Calculated properties

Formula & System & Method & Remark & O 1s core ionization energy (relative to the vacuum level of the surface with no adsorbate, calibrated using one experimental peak) [eV] & O 1s chemical shift referenced to the substrate's own O 1s line [eV] \\
\hline
amorphous HfO2 with 6.7 OH groups/nm² & surface O atom (bonded to 3 Hf; 3.7 Å below the adsorbate-free surface's top heavy atom) beside intact adsorbed HCHO, coverage 0.84 per nm² & PBEsol ΔSCF on r²SCAN+rVV10 geometries & its lab check passed, but had no case like this; one small patch, and a learned potential made the glass; at best metastable, as a reacted form is lower; a bond of the surface opens & 534.54 & 0.03 \\
(0001) surface of α-quartz (SiO2) with 9.7 geminal silanol groups per nm² & surface O atom (bonded to H and Si, and to Si of the adsorbate; donating an H bond to O; 0.1 Å below the adsorbate-free surface's top heavy atom) beside intact adsorbed SiH2, coverage 0.70 per nm² & HSE06 ΔSCF on r²SCAN+rVV10 geometries & its lab check passed, but had no case like this & 539.05 & 1.07 \\